{"formula": "gas-phase reaction WH2Cp2 → WCp2 + H2", "xc": "rev-vdW-DF2//PBE0-D3(BJ)", "remark": "not checked against measurements", "enthalpy change for the reaction at 298 K [kJ mol⁻¹]": 187.7}
{"formula": "amorphous Ta2O5 surface bearing 4.7 OH groups per nm²", "case": "reaction [C5H7O2]* + Ru(EtCp)2 → EtCp* + [C5H7O2]Ru(EtCp)* (Ru(EtCp)2 = bis(ethylcyclopentadienyl)ruthenium) at a full inhibitor layer of acetylacetone (enol) (bound by Hacac + OH* → C5H7O2* + H2O; 3.1 per nm²), cell footprint 1.27 nm², gas pressure set to 10 Pa", "xc": "transition-state theory on ωB97M-V//r2SCAN+rVV10", "remark": "not checked against measurements; a higher saddle may lie on the way; crowded by its periodic images; from a constrained structure, not a true saddle; one patch of a glass that a learned potential made; the constraint may raise the top; the slab has a lower form; with estimated vibrations", "base-10 logarithm of the unimolecular rate constant from the adsorbed state in s⁻¹ at 250 °C": -32.8}
{"formula": "gas-phase reaction GeMe3(SiH3) → GeMe2(SiH3) + Me", "xc": "ωB97M(2)//PBE0-D3(BJ)", "bond dissociation energy at 298 K (as an enthalpy) [kJ mol⁻¹]": 329.9}
{"formula": "cubic Cu", "sg": "Fm-3m, no. 225", "case": "randomly distributed H interstitials, 2.9 defects per 100 lattice sites", "xc": "LDA on PBEsol geometries", "N(E_F) [states/(eV atom)]": 0.29}
{"formula": "gas-phase dissociation Pt(CO)2(NCMe) → Pt(CO)(NCMe) + CO", "case": "NCMe: acetonitrile", "xc": "r2SCAN-D4//ωB97X-D3(BJ)", "remark": "not checked against measurements", "D_0 [eV]": 0.91}
{"formula": "In0.5Al0.5As coherently grown on (001)-oriented In0.5Ga0.5As", "case": "Ga atom (bonded to 4 As at 2.49 Å; 2.2 Å into the In0.5Ga0.5As from the interface) in a stack", "xc": "r2SCAN ΔSCF on HSE06 geometries", "remark": "atoms' shifts narrowly missed their lab check; one small model of the interface; the alloy is an ordered stand-in", "Ga 2p BE shift (reference: mean peak position inside the In0.5Ga0.5As) [eV]": 0.03}
{"formula": "H–Ge(100)(2×1) with one Ge–H bond per dimer atom", "case": "band of the antisymmetric Hf-N stretch of N bonded to two C and Hf (mixed with the rock of CH3 bonded to N; one mode per cell) at the reacting site after the step Ge-H* + Hf(NEtMe)4 → Ge-Hf(NEtMe)3* + HNEtMe, 1.3 nm² surface cell", "xc": "PBEsol", "remark": "the product may have lower forms", "average interatomic distance in the bonds that stretch [angstrom]": 2.004}
{"formula": "gaseous Ir(acac)(chd)", "case": "name: (acetylacetonato)(1,3-cyclohexadiene)iridium", "xc": "ωB97X-D3(BJ)", "zero point energy (ZPE) [eV]": 6.553}
{"formula": "gas-phase reaction AsMe3 → AsMe2 + Me", "xc": "ωB97M-V//PBE0-D3(BJ)", "bond dissociation energy at 298 K (as an enthalpy) [kJ mol⁻¹]": 271.2, "reaction Gibbs free energy at 298 K and 1 bar [kJ mol⁻¹]": 221, "reaction Gibbs free energy at 500 K and 1 bar [kJ mol⁻¹]": 187, "reaction Gibbs free energy at 700 K and 1 bar [kJ mol⁻¹]": 153}
{"formula": "abstraction RhCl(PF3)2(g) + SiH3(g) → Rh(PF3)2(g) + SiH3Cl(g)", "xc": "r2SCAN-D4//ωB97X-D3(BJ)", "remark": "the same calculation in ωB97M-V missed its lab check on activation energies; the saddle lies below the separated products; part of the path wasn't followed, so the barrier may be higher", "transition-state enthalpy at 298 K (relative to the separated reactants, doublet path) [kJ/mol]": -142.5}
{"formula": "amorphous In-Ga oxide (In:Ga = 1:1)", "case": "O atom (bonded to 2 In and 1 Ga; 3.12 Å from the defect) at interstitial H (charge -1; as H on metal; nearest metals Ga at 1.7 Å, In at 2.0 Å, Ga at 3.3 Å, In at 3.3 Å and In at 3.4 Å)", "xc": "HSE06 on r2SCAN geometries", "remark": "such values missed their lab check; a learned potential made the glass; usually not the lowest form at this charge", "¹⁷O quadrupolar coupling constant C_Q [MHz]": -5.43}
{"formula": "SiCl2–MoSi2(110) adsorption system (tetragonal substrate, molybdenum/silicon surface termination)", "xc": "detailed balance with unit sticking on r2SCAN+rVV10//rev-vdW-DF2", "remark": "the same calculation in rev-vdW-DF2 missed its lab check on binding energies", "log10(k_d/s⁻¹) for desorption at 200 °C": -10.7, "log10(k_d/s⁻¹) for desorption at 300 °C": -6.0, "log10(k_d/s⁻¹) for desorption at 400 °C": -2.7}
{"formula": "adsorbed CH3C(C)CH on Ru(0001)", "xc": "rev-vdW-DF2", "remark": "this method missed its lab check", "E_form using CH4 gas and H2 gas as references [eV]": 2.90}
{"formula": "HfZrO4", "sg": "Pc", "case": "N on O's site, polar orthorhombic phase, Hf and Zr in alternate (001) planes, charge 0, spin 1/2, on the O site with 2 Hf and 1 Zr at a mean 2.11 Å, about C1 symmetry, nucleus: Zr with 6 O at 2.04 to 2.29 Å and 1 N at 2.20 Å, 2.2 Å from the atom with the most spin", "xc": "r2SCAN on HSE06 geometries", "remark": "this charge is never the stable one", "⁹¹Zr nuclear quadrupole coupling constant (NQCC) [MHz]": 15.3, "spin-up minus spin-down electron count in the atom's Voronoi cell [electrons]": -0.008}
{"formula": "amorphous In-Ga-Zn-O (In:Ga:Zn = 4:1:1)", "case": "O atom (bonded to 1 In and 2 Ga; 3.12 Å from the defect) at interstitial H (charge -1; as H on metal; nearest metals In at 1.8 Å, Zn at 2.1 Å, In at 2.6 Å, Zn at 2.8 Å and In at 3.0 Å)", "xc": "HSE06 on r2SCAN geometries", "remark": "such values missed their lab check; a learned potential made the glass; usually not the lowest form at this charge", "¹⁷O quadrupolar coupling constant C_Q [MHz]": 5.24}
{"formula": "reaction Ru(acac)3(g) + SiH3N(CH3)2(g) → RuSi(s) + 6/5 CH2CCCCH2(g) + CH3NCH2(g) + 3 CH3CHO(g) + 3 CO(g) + 41/10 H2(g)", "case": "acac: acetylacetonate", "xc": "rev-vdW-DF2", "remark": "this method missed its lab check, putting depositions too far uphill", "ΔE_elec of reaction [eV]": 9.91, "Gibbs free energy change at 200 °C for gaseous reactants and products each at 1 bar [eV]": 1.06, "Gibbs free energy change at 300 °C for gaseous reactants and products each at 1 bar [eV]": -0.51, "Gibbs free energy change at 400 °C for gaseous reactants and products each at 1 bar [eV]": -2.08}
{"formula": "the aqueous cleavage of the Si-Cl bond of SiCl2(OH)-Cl by HF2⁻", "case": "3 further explicit waters, etchant at 1 mol/L, associative path", "xc": "ωB97M-V/SMD//B3LYP-D4", "remark": "this method missed its lab check", "largest free energy barrier at 25 °C measured from the reactants or any preceding minimum [kJ mol⁻¹]": 30.5, "log10 of the per-bond transition state theory rate in s⁻¹ at 25 °C in 1 M etchant": 7.5, "log10 of the bimolecular Eyring rate constant per bond (L mol⁻¹ s⁻¹, 25 °C, dilute limit)": 7.5}
{"formula": "Si(100)-(2×1) with the dangling bond of every dimer atom saturated by one F", "case": "N atom (bonded to 2 C, and to Si of the surface) of intact adsorbed pyridine, coverage 0.85 × 10¹⁴ cm⁻²", "xc": "r2SCAN ΔSCF on r2SCAN+rVV10 geometries", "remark": "at best metastable, as a reacted form is lower; less sure, as electrons probably drifted into a level that the hole pulls down", "N 1s core-level binding energy (CLBE, from the surface's pre-adsorption vacuum level, aligned to one measured peak) [eV]": 406.68}
{"formula": "gaseous Ta(NEtMe)3⁻", "case": "doublet, anion of: tris(ethylmethylamido)tantalum", "xc": "B2GP-PLYP-D3(BJ)//ωB97X-D3(BJ)", "remark": "spin-contaminated; an electronic state is unsure; the ion is at best metastable", "quartet–doublet electronic energy gap (E_Q − E_D) [eV]": 0.28}
{"formula": "amorphous In-Ga-Zn-O (In:Ga:Zn = 10:1:1)", "case": "O atom (bonded to 3 In and 1 Ga; 3.51 Å from the defect) at interstitial H (charge +1; as a hydroxyl; nearest metals In at 2.6 Å, In at 2.6 Å, In at 3.0 Å, In at 3.1 Å and In at 3.2 Å)", "xc": "r2SCAN", "remark": "such values missed their lab check; a learned potential made the glass; includes a lasting rearrangement of the glass", "¹⁷O quadrupolar coupling constant C_Q [MHz]": 3.56, "EFG asymmetry parameter η": 0.19}
{"formula": "amorphous InGaZnO4 of low density (5.24 g/cm³)", "case": "Zn atom (bonded to 3 O; to 4 O without the defect; 3.86 Å from the defect) at interstitial H (charge -1; as a hydroxyl; nearest metals Ga at 2.4 Å, Zn at 2.5 Å, Zn at 2.5 Å, In at 2.6 Å and In at 3.1 Å)", "xc": "r2SCAN", "remark": "such values missed their lab check; a learned potential made the glass; metals trap two of the electrons, and in HSE06 such forms are almost never as stable as charge +1; includes a lasting rearrangement of the glass", "C_Q(⁶⁷Zn) [MHz]": -15.2, "EFG asymmetry parameter η": 0.54}
{"formula": "ScOs3B4", "sg": "Cmcm", "case": "r2SCAN structure, axes a < c < b", "xc": "PBEsol + Boltzmann transport with a constant mean free path", "remark": "not checked against measurements", "transverse orbital magnetoresistance Δρ/ρ at Bλ = 100 T nm (averaged over three axes) [%]": 0.53, "transverse orbital magnetoresistance Δρ/ρ at Bλ = 1000 T nm (averaged over three axes) [%]": 28, "three-axis-averaged longitudinal orbital magnetoresistance at Bλ = 100 T·nm [%]": 0.19, "three-axis-averaged longitudinal orbital magnetoresistance at Bλ = 1000 T·nm [%]": 9.3}
{"formula": "cubic Mo", "sg": "Im-3m, no. 229", "case": "Ga solute substituting for Mo at the screw dislocation with Burgers vector 1/2⟨111⟩, Burgers vector b = 1/2⟨111⟩, ξ = ⟨111⟩, linear defect density of 1 per 8.1 Å", "xc": "PBEsol", "d_NN(Ga) at the dislocation core [angstrom]": 2.64, "q_Löwdin(Ga) at the dislocation core [e]": -0.85, "distance r from the core center, most stable site [angstrom]": 1.6, "ΔV/V (Voronoi) of its most favorable site in the clean core [%]": 3.3}
{"formula": "single gas-phase pair of neutral F and Na atoms", "case": "most stable electronic state found, E = 0 for the dissociated atoms", "xc": "scalar-relativistic CCSD(T)", "remark": "not checked against measurements", "interaction energy ΔE_int at 0.4 Å [eV]": 504.7, "interaction energy ΔE_int at 0.45 Å [eV]": 359.9, "interaction energy ΔE_int at 0.5 Å [eV]": 261.3, "interaction energy ΔE_int at 0.6 Å [eV]": 145.9, "interaction energy ΔE_int at 0.7 Å [eV]": 88.34, "interaction energy ΔE_int at 0.8 Å [eV]": 58.47}
{"formula": "[Zr(CO3)(OH)2(H2O)3] in water", "case": "pentagonal bipyramidal, singlet, ligand bound by 2 O; ligand, in any protonation state: carbonate", "xc": "B3LYP-D4/C-PCM with no outer waters", "length of the O–H bond to the most positive H atom [angstrom]": 0.971, "zero point energy E_ZP [kJ mol⁻¹]": 299.3, "coordination number of zirconium": 7}
{"formula": "an isolated pair of neutral Cr and La atoms", "case": "lowest electronic state found, relative to the separate atoms", "xc": "scalar-relativistic MP2", "remark": "not checked against measurements", "interaction energy ΔE_int at 0.9 Å [eV]": 236.5, "interaction energy ΔE_int at 1 Å [eV]": 142.8, "interaction energy ΔE_int at 1.1 Å [eV]": 88.08, "interaction energy ΔE_int at 1.2 Å [eV]": 54.47, "interaction energy ΔE_int at 1.8 Å [eV]": 1.520, "interaction energy ΔE_int at 2 Å [eV]": 0.703}
{"formula": "wurtzite AlN alloyed with Mg and Si at 8.33% and 8.33% of the cation sites, respectively", "case": "(0001) thin film under -1% biaxial strain, one quasirandom Al40Mg4Si4N48 supercell", "xc": "LDA", "remark": "not checked against measurements", "a-axis length [angstrom]": 3.063, "c-axis length [angstrom]": 4.984}
{"formula": "4H-SiC", "case": "Zn replacing Si (Zn_Si), energetically preferred configuration in each charge state", "xc": "HSE06", "remark": "not checked against measurements", "relaxation volume ΔV_rel of the -2 charge state, Fermi energy at the valence band edge [Å³]": 5.9, "relaxation volume in charge state -2 with the Fermi level at the conduction band minimum [Å³]": 5.1, "linear strain dependence of the formation energy under in-plane biaxial tension on (001), defect charge -2, Fermi level pinned at the valence band edge [meV/%]": -90, "slope of defect formation energy vs. tensile strain, uniaxial stress along [100], charge -2, Fermi level at the valence band edge [meV/%]": -35}
{"formula": "Y-doped antipolar orthorhombic Pbca Hf0.5Zr0.5O2 with 6.25% Y on the cation sites and 1.56% charge-compensating O vacancies on the O sites", "case": "+1% biaxial strain relative to the polar phase's (111) plane, lowest-energy orientation for this phase, one Hf15Zr15Y2O63 SQS cell", "xc": "LDA", "remark": "not checked against measurements", "shortest edge length of the pseudo-cubic unit cell [angstrom]": 5.012, "length of the middle pseudocubic axis [angstrom]": 5.064, "long-axis lattice parameter of the pseudocubic cell [angstrom]": 5.220}
{"formula": "Ta(CH3)4Cl(ads) on Al3Ta(110) with Al termination", "xc": "rev-vdW-DF2", "remark": "this method missed its lab check", "formation energy w.r.t. Ta(s) + CH4(g) + HCl(g) + H2(g) [eV]": 1.28}
{"formula": "rocksalt-structured GaN with substitutional Sc at a cation fraction of 50%", "case": "no applied stress, one SQS realization with cell contents Ga24Sc24N48", "xc": "LDA", "remark": "the same calculation in r2SCAN+rVV10 missed its lab check", "E − E_wz [meV per formula unit]": 103.8}
{"formula": "gaseous TiCp2Cl", "case": "name: chlorobis(cyclopentadienyl)titanium", "xc": "binary-encounter-Bethe (BEB) theory on Hartree-Fock orbitals with an ωB97M-V threshold", "remark": "not checked against measurements; Hartree-Fock's electronic state may differ from DFT's", "⟨σ_ion v⟩ for Maxwellian electrons at kT_e = 2 eV [m³/s]": 1.5e-15, "⟨σ_ion v⟩ for Maxwellian electrons at kT_e = 3 eV [m³/s]": 8.8e-15, "⟨σ_ion v⟩ for Maxwellian electrons at kT_e = 5 eV [m³/s]": 4.6e-14, "⟨σ_ion v⟩ for Maxwellian electrons at kT_e = 10 eV [m³/s]": 2.1e-13}